crystal; space group; case; theory; remark; result
tetragonal Al₃Hf; I4/mmm; suspended 0.44 nm diameter [001]-oriented nanowire, D0_22, 8-atom repeat unit (Al₆Hf₂); PBEsol on rescaled r2SCAN geometries; "not checked against measurements; partly reconstructed from the ideal cut"; "per-atom excess energy E_exc vs. bulk (0 K) 1.963 eV atom⁻¹; excess energy per unit nominal surface area at 0 K 2.05 J/m²"
orthorhombic Ru₂Si; Pnma; suspended 0.61 nm diameter [100]-oriented nanowire, 12-atom Ru₈Si₄ repeat unit; PBEsol on rescaled r2SCAN geometries; not checked against measurements; "per-atom excess energy E_exc vs. bulk (0 K) 1.576 eV atom⁻¹; excess energy per unit nominal surface area at 0 K 3.00 J/m²"
tetragonal Ru₂Al₃; I4/mmm; unsupported 0.36-nm-thick nanosheet with (101) faces, made, atomic layers: 6, termination: Al on both faces, as-cut spacing to next Al layer: 0.58 Å; PBEsol on rescaled r2SCAN geometries; "not checked against measurements; partly reconstructed from the ideal cut"; "excess energy with respect to bulk at 0 K with metallic aluminum as the reference for surplus atoms 0.833 eV atom⁻¹; surface energy per nominal area at 0 K (excess atoms referenced to Al metal) 1.79 J/m²"
orthorhombic Cu₃Al; Pmmn; suspended 0.98 nm diameter [001]-oriented nanowire, stoichiometry Al₇Cu₂₁, 28 atoms per cell along the wire, b longer than a; r²SCAN; not checked against measurements; "per-atom excess energy E_exc vs. bulk (0 K) 0.574 eV atom⁻¹; excess energy per unit nominal surface area at 0 K 1.87 J/m²"
tetragonal ditantalum silicide; I4/mcm; suspended 0.49 nm diameter [001]-oriented nanowire, 6-atom Ta₄Si₂ repeat unit; PBEsol on rescaled r2SCAN geometries; "not checked against measurements; run without spin, though it may be magnetic"; "per-atom excess energy E_exc vs. bulk (0 K) 2.552 eV atom⁻¹; excess energy per unit nominal surface area at 0 K 3.17 J/m²"
Ni2Al3; P-3m1; free-standing 0.47 nm diameter [10-10] nanowire, 9 atoms per repeat, as Al5Ni4; RPBE on rescaled r2SCAN geometries; "not checked against measurements; partly reconstructed from the ideal cut"; "excess energy with respect to bulk at 0 K with metallic nickel as the reference for surplus atoms 1.222 eV atom⁻¹; surface energy per nominal area at 0 K (excess atoms referenced to Ni metal) 1.66 J/m²"
hexagonal rhenium; P6₃/mmc; unsupported 1.12-nm-thick nanosheet with (0001) faces, made, number of atomic layers N = 5; RPBE on rescaled r2SCAN geometries; not checked against measurements; "per-atom excess energy E_exc vs. bulk (0 K) 0.418 eV atom⁻¹; excess energy per unit nominal surface area at 0 K 2.50 J/m²"